According to HSE06 + spin-orbit coupling, Ba2SrCaSb2O (space group Immm) has a ni(600 K) of 1e+16 per cm³ and a ni(900 K) of 2.4e+17 per cm³.
At the r2SCAN + spin-orbit coupling level, Ba6TeSe3S2 (space group C2/m) shows a ni(900 K) of 4.8e+14 per cm³.
According to HSE06 + spin-orbit coupling, Bi3InTe6 (space group R3m) has a ni(300 K) of 2.7e+18 per cm³, a ni(600 K) of 9.5e+18 per cm³ and a ni(900 K) of 2.4e+19 per cm³.
According to r2SCAN + spin-orbit coupling, CaAuAs (space group P6_3/mmc) (remark: The undoped crystal's own electrons and holes change the coefficient by 10 μV/K or more up to 10²⁰ per cm³ at 300 K, up to 10²⁰ at 600 K and up to 10²⁰ at 900 K, and the second set's often at heavier doping and lower temperature too. Those values hang on the overlap, and on giving electrons and holes the same relaxation time. r2SCAN can close a real gap) has a ni(300 K) of 4.5e+19 per cm³, a ni(600 K) of 6.2e+19 per cm³ and a ni(900 K) of 9.2e+19 per cm³.
According to HSE06 + spin-orbit coupling, Ag3InGa2Se6 (space group I-4) has a ni(900 K) of 1.3e+16 per cm³.
At the HSE06 + spin-orbit coupling level, Ge3AsP2 (space group C2/m) shows a ni(600 K) of 1.9e+15 per cm³ and a ni(900 K) of 1.3e+17 per cm³.
According to r2SCAN + spin-orbit coupling, PtGeSeS2 (space group C2/m) (remark: The undoped crystal's own electrons and holes change the coefficient by 10 μV/K or more up to 10¹⁸ per cm³ at 900 K, and the second set's often at heavier doping and lower temperature too. Those values hang on the gap, and on giving electrons and holes the same relaxation time. r2SCAN usually makes a gap too narrow. HSE06 gives these bands a gap of 1.72 eV) has a ni(600 K) of 9.5e+14 per cm³ and a ni(900 K) of 7.4e+16 per cm³.
According to HSE06 + spin-orbit coupling, La3Au3Bi4 (space group I-43d) has a ni(300 K) of 3.1e+15 per cm³, a ni(600 K) of 1.2e+18 per cm³ and a ni(900 K) of 1.2e+19 per cm³.
According to r2SCAN + spin-orbit coupling, Sc4GeTe4 (space group C2/m) (remark: The undoped crystal's own electrons and holes change the coefficient by 10 μV/K or more up to 10²⁰ per cm³ at 300 K, up to 10²⁰ at 600 K and up to 10²⁰ at 900 K, and the second set's often at heavier doping and lower temperature too. Those values, of which some even have their sign reversed, hang on the overlap, and on giving electrons and holes the same relaxation time. r2SCAN can close a real gap. HSE06 gives these bands no gap) has a ni(300 K) of 2.4e+20 per cm³, a ni(600 K) of 2.6e+20 per cm³ and a ni(900 K) of 3.1e+20 per cm³.
At the HSE06 + spin-orbit coupling level, AgCuInGaTe4 (space group I-4) shows a ni(600 K) of 1.3e+15 per cm³ and a ni(900 K) of 5.5e+16 per cm³.
According to HSE06 + spin-orbit coupling, Na2MgPb (space group P6_3/mmc) has a ni(300 K) of 5.2e+19 per cm³, a ni(600 K) of 6.5e+19 per cm³ and a ni(900 K) of 9.3e+19 per cm³.
At the HSE06 + spin-orbit coupling level, LiSrBi (space group Pnma) shows a ni(300 K) of 4.5e+14 per cm³, a ni(600 K) of 1.9e+17 per cm³ and a ni(900 K) of 2.1e+18 per cm³.